Crystal, Symmetry, Theory, Remark, Bulk modulus [GPa]
SrCaIrAuIn₄, P1, PET-OMat-S (machine-learned potential), -, 56
YNbN₂O, Pmc2₁, hybrid DFT (HSE06), -, 180
Ti₂Si₅C₇, R3m, PET-OMat-S (machine-learned potential), -, 186
Hf₅ZrSi₃, Amm2, DFT (r2SCAN), -, 143
Zr₂Ti₂Fe₂As₃, Amm2, DFT (r2SCAN), -, 173
AgHg₂BSe₄, I4̄, DFT (PBEsol), -, 64
ordered Y₂NBr₂.₅Cl₀.₅, Cm, SevenNet-l3i5+D3(BJ) (machine-learned potential), -, 26
Mg₃MoN₃, Cmcm, PET-OMAD-S (machine-learned potential), -, 123
WHf2S6, P-31m, PET-OMat-S (machine-learned potential), -, 104
Al₈N₂P₄SbAs, Fmm2, PET-OMAD-S (machine-learned potential), -, 90
Fe4Pd3Ni, C2/m, SevenNet-0 (machine-learned potential), -, 84
AlIn₂Si₃C₃N₃, P31m, MACE-MPA-0+D3(BJ) (machine-learned potential), -, 180
TiPtAu₇, Imm2, SevenNet-0 (machine-learned potential), doubtful: it relaxed to a cell whose proportions differ from the given one's by over 8%, 144
Mn₅Ge, Cmmm, MACE-MPA-0 (machine-learned potential), doubtful: it relaxed to a cell whose proportions differ from the given one's by over 8%, 158
Ba₂CuZn, P6₃/mmc, DFT (PBEsol), -, 16
rock-salt SrPo, -, hybrid DFT (HSE06), -, 32